Simulation summary

gaseous CrBr, name: chromium monobromide by ωB97M-V//ωB97X-D3(BJ) (remark: not checked against measurements; a ground state's spin is unsure) -> adiabatic electron affinity 1.15 eV, anion vertical electron detachment energy (VEDE) 1.31 eV
amorphous HfO2 with 6.7 OH per nm², reaction OH* + Hthd → thd* + H2O (Hthd = 2,2,6,6-tetramethyl-3,5-heptanedione (enol)), 2.39 nm² cell by optB88-vdW//r2SCAN+rVV10 (remark: not checked against measurements; one patch of a glass that a learned potential made) -> energy of the adsorbed products relative to the separated reactants -1.55 eV
Si nitride Si-N bond cleavage by F⁻ (Si(NH2)F2-NH2 cluster, water as solvent), 3 additional explicit water molecules, 1 M etchant, associative mechanism by DLPNO-CCSD(T)/CBS//B3LYP-D4 plus ωB97M-V/SMD solvation (remark: this method missed its lab check) -> Gibbs energy of the seventh transition state relative to the separated reactants (Si-N breaks, 25 °C) 7.7 kJ/mol, product-complex free energy at 25 °C, referenced to the free reactants -61.9 kJ/mol
the gas-phase dissociative electron attachment e⁻ + InCl2(OH2) → InCl(OH2)⁻ (as loosely held pieces) + Cl by B2GP-PLYP-D3(BJ)//ωB97X-D3(BJ) (remark: not checked against measurements) -> thermochemical threshold at 0 K 1.52 eV
MoCl5 on clean Rh(111), not dissociated, surface concentration 1.01E14 cm-2 by r2SCAN+rVV10 (remark: the clean slab may have lower forms) -> slab deformation energy 0.30 eV, deformation energy of the adsorbate 2.47 eV, adsorbate-surface interaction energy relative to the deformed fragments -7.85 eV, non-local van der Waals contribution to the adsorption energy -0.97 eV, ΔZPE of adsorption 0.01 eV, top harmonic vibrational wavenumber of the adsorbate 357 cm^-1
the gas-phase dissociation HfH2Cl⁺ → HfHCl + H⁺ by ωB97M-V//ωB97X-D3(BJ) (remark: not checked against measurements; spin-contaminated) -> energy of dissociation at 0 K 9.14 eV
interstitial P at the Σ7 (321)[-111] symmetric tilt grain boundary in bcc W, P boundary coverage Γ = 1/(0.38 nm²), extension normal to the boundary at 0 K with the in-plane lattice clamped, bicrystal with 60 sites, least width 5.5 Å and 13 Å between adjacent boundaries by r2SCAN -> mean lateral stress (at the highest normal stress, tension positive) 16.8 GPa, shear stress on the boundary plane (at the highest normal stress) 0.0 GPa
wurtzite GaN (P63mc, No. 186), Au_{i}, lowest-energy state along the hop path by HSE06 (remark: not checked against measurements) -> lowest principal value of the force dipole tensor at defect charge q = +1, Fermi level at the top of the valence band (positive when it dilates the crystal) 23.2 eV, intermediate principal component of the defect elastic dipole in charge state +1, Fermi energy at the valence-band maximum, positive for a defect that expands the host 26.7 eV, elastic dipole tensor, max. principal value (q = +1, E_F at VBM, > 0 for expansion) 36.5 eV
Zr2Si (I4/mcm, No. 140), vacancy-mediated Zr self-diffusion jump, d = 3.53 Å, Δ(x, y, z) = (0.18, -0.5, 0) in fractional coordinates by PBEsol + a wind-force scattering model (remark: the same calculation in r2SCAN missed its lab check; not relaxed in its magnetic state; its sign is often wrong in transition metals) -> electron-wind coefficient K = Z*_wind ρ for current along the jump (negative for a push along the electron flow) -68 μΩ cm
3C-SiC (F-43m), interstitial N, 3C polytype, charge +2, spin 1/2, about C2v symmetry, nucleus: Si with 3 C at 1.83 to 1.86 Å and 1 N at 1.85 Å, 1.85 Å from the atom with the most spin, mean of 2 alike by r2SCAN on HSE06 geometries (remark: the isotropic part lacks core polarization) -> ²⁹Si a_iso 10.6 MHz, anisotropic HF interaction constant b for ²⁹Si (defined by A∥ = a + 2b) -0.31 MHz
S segregated at the fcc Cu Σ5 (310)[001] symmetric tilt GB, substitutional at Cu site, 1.24 solute atoms/nm² by LAK + Landauer transport (remark: the same calculation in r2SCAN missed its lab check on pure metals' clean boundaries; may not be converged) -> added area-specific resistance vs. the undoped boundary 0.15 fΩ m², specific resistance 0.308 fΩ m², average reflection probability R 26.0 %, G/A (Landauer) 0.8451 ×10¹⁵ S/m²
amorphous Al2O3 with 7.2 OH/nm², reaction C2H3O2* + H* → AcOH at a full inhibitor layer of acetic acid (bound by AcOH + OH* → C2H3O2* + H2O; 5.4 per nm²), supercell area of 1.11 nm² by transition-state theory on optB88-vdW//r2SCAN+rVV10 (remark: r2SCAN+rVV10 missed its lab check on layers' densities and losses; an unconfirmed saddle; one patch of a glass that a learned potential made; the slab has a lower form; with estimated vibrations) -> Arrhenius activation energy of the forward reaction at 250 °C 1.69 eV, log10 of the first-order rate constant of the forward reaction in s⁻¹ at 250 °C -2.8, log10 of the rate constant of the reverse reaction in s⁻¹ at 250 °C 9.5
abstraction reaction IrH(CO)4 + CH3 → Ir(CO)4 + CH4 in the gas phase by ωB97X-D3(BJ) -> S(TS) − S(separated reactants) at 298 K and 1 bar on the doublet spin surface -121.1 J/(mol K), ZPE contribution to ΔH‡ relative to the separated reactants on the doublet surface 3.2 kJ/mol
amorphous Si3N4 with 4.3 NH2 and 4.3 NH per nm², reaction Ru(chd)(CO)3 → RuC9H8O3(NH2)* (in which the surface's Si-N bond parts, with what it took from the surface in brackets; Ru(chd)(CO)3 = tricarbonyl(1,3-cyclohexadiene)ruthenium), 1.16 nm² cell, gas at 10 Pa by transition-state theory on optB88-vdW//r2SCAN+rVV10 (remark: r2SCAN+rVV10 missed its lab check on sticking probabilities; its edge-sharing tetrahedra may be unusually reactive; one patch of a glass that a learned potential made; the product can fall back, so it assumes a further step that takes 1 s; the slab has a lower form; with estimated vibrations) -> log10(net TOF / s⁻¹) at 150 °C, without competing reactions -13.2, log10(net TOF / s⁻¹) at 250 °C, without competing reactions -11.3, log10(net TOF / s⁻¹) at 350 °C, without competing reactions -11.2, log10(net TOF / s⁻¹) at 450 °C, without competing reactions -11.9
amorphous In-Ga-Zn-O (In:Ga:Zn = 2:1:1), O atom (bonded to 1 In, 2 Ga and 1 Zn at 1.88 to 2.28 Å), defect-free quenched configuration #3 by r2SCAN (remark: such values missed their lab check; a learned potential made the glass) -> ¹⁷O quadrupole coupling constant (C_Q) 2.79 MHz, asymmetry parameter of the nuclear quadrupole interaction 0.42
bare Al(111), Cl atom (bonded to Al) of intact adsorbed AlCl3, coverage 0.91 per nm² by PBEsol ΔSCF on r2SCAN+rVV10 geometries (remark: not checked against measurements; a charge-transfer final state, so the main line may lie higher) -> BE(Cl 2p3/2) + Φ(adsorbate-free surface) − BE(Cl 2p3/2, Cl bonded to Al in AlCl3 gas) -3.35 eV